Computed values

With r2SCAN meta-GGA, we obtain for Na2PdAuIn4 (Amm2) an abs(C_Q) for Au of 265 MHz and a highest-frequency Au NQR line of 133 MHz.

Calculations on the W-Rh-Ir compound W2Rh3Ir3 (P-6m2) with r2SCAN meta-GGA yield an asymmetry parameter of the electric field gradient at Rh of 0.18, a V_zz(Ir) of -3.53 ×10²¹ V/m², an asymmetry parameter of the electric field gradient at Ir of 0.94, an abs(C_Q) for Ir of 69.6 MHz and a highest-frequency Ir NQR line of 39.6 MHz.

Calculations on electrons as charge carriers in InTe2Se (P2_1/m) with r²SCAN + spin-orbit coupling (remark: The undoped crystal's own electrons and holes change the coefficient by 10 μV/K or more up to 10²¹ per cm³ at 300 K, up to 10²¹ at 600 K and up to 10²¹ at 900 K, and the second set's often at heavier doping and lower temperature too. Those values, of which some even have their sign reversed, hang on the overlap, and on giving electrons and holes the same relaxation time. r2SCAN can close a real gap) yield a thermoelectric power at 900 K and a carrier density of 1e+18 cm⁻³ of -1 μV/K and a thermoelectric power at 900 K and a carrier density of 1e+19 cm⁻³ of -1 μV/K.

With r²SCAN with HSE06 band edges, we obtain for La at the Ba position (La_Ba) in tetragonal BaTiO3 (P4mm) (at the chemical potential limit most favorable to the defect) (remark: further charges may be stable; By its imaginary polar vibration the perfect crystal would distort at 0 K, and these numbers are for the undistorted form) a formation energy for E_F in the middle of the band gap of -1.51 eV.

Calculations on Na2IrH5 (Pnma) with r2SCAN meta-GGA yield a V_zz(Ir) of -29.4 ×10²¹ V/m², an asymmetry parameter of the electric field gradient at Ir of 0.06, an abs(C_Q) for Ir of 581 MHz and a highest-frequency Ir NQR line of 290 MHz.

With r2SCAN meta-GGA, we obtain for the Sr-Pt-Zn compound SrPtZn2 (Cmcm) a V_zz(Pt) of 14.8 ×10²¹ V/m² and an asymmetry parameter of the electric field gradient at Pt of 0.43.

Calculations on manganese antimonide (Mn5Sb2) (Ibam) with r²SCAN + spin-orbit coupling yield a magnetocrystalline anisotropy energy per unit volume of 0.23 MJ/m³ and an E_MAE of 0.033 meV per magnetic atom.

Calculations on the Hf-Mn-Pd compound HfMnPd14 (P4/mmm) with r²SCAN + spin-orbit coupling yield a magnetocrystalline anisotropy energy per unit volume of -0.017 MJ/m³ and an E_MAE of -0.025 meV per magnetic atom.

With r2SCAN meta-GGA, we obtain for the Mössbauer signal from 197Au nuclei in Y4AuSeS2 (P2/m) an Au quadrupole splitting of 2.64 mm/s, a V_zz(Au) of 22.4 ×10²¹ V/m² and an asymmetry parameter of the electric field gradient at Au of 0.84.

With r2SCAN meta-GGA, we obtain for the Ta-Ru-Sn compound Ta2Ru3Sn (Pmmm) a number of electrons in occupied 5d states per Ta atom of 3.7, a centre of gravity of the occupied Ta 5d states with respect to the Fermi energy of -3.51 eV, a number of electrons in occupied 4d states per Ru atom of 7.4, a centre of gravity of the occupied Ru 4d states with respect to the Fermi energy of -3.17 eV, a number of electrons in occupied 5s states per Sn atom of 1.2 and a centre of gravity of the occupied Sn 5s states with respect to the Fermi energy of -9.19 eV.

With r²SCAN+rVV10 with HSE06 band edges, we obtain for monolayer Bi2Se3 on VN(100) (remark: this method failed a lab check: a barrier's change between two contacts, against spectra) an n-type SBH of -0.978 eV.

Calculations on ZnIn2TeSe3 (P1) with r²SCAN+rVV10 yield a square root of the per-axis mean-square displacement (MSD) of Zn at 0 K of 0.050 Å, a square root of the per-axis mean-square displacement (MSD) of In at 0 K of 0.043 Å, a square root of the per-axis mean-square displacement (MSD) of Te at 0 K of 0.041 Å and a square root of the per-axis mean-square displacement (MSD) of Se at 0 K of 0.045 Å.

With r2SCAN meta-GGA, we obtain for the 197Au Mössbauer spectrum of Ca6Pd2AuN (P21/c) an Au quadrupole splitting of -0.64 mm/s, a V_zz(Au) of -6.01 ×10²¹ V/m² and an asymmetry parameter of the electric field gradient at Au of 0.15.

With r²SCAN with HSE06 band edges, we obtain for Ti on Nb's site in CuNb3O8 (P21/c) (site 4e at 0.49 0.24 0.33, in the growth that favours it most) (remark: further charges may be stable) a formation energy E_f of the defect with charge -1 for a Fermi level at the top of the valence band of 0.48 eV.

Calculations on amorphous Si53La30Hf17 oxide with r²SCAN+U with HSE06's shift (remark: a learned potential made the glass) yield a calculated Tauc band gap of 6.229 eV and an index of refraction at 633 nm of 1.766.

With r2SCAN meta-GGA, we obtain for the Y-Pt-Cu-Ga compound Y2PtCu3Ga4 (P-4m2) a V_zz(Pt) of -9.56 ×10²¹ V/m² and an asymmetry parameter of the electric field gradient at Pt of 0.00.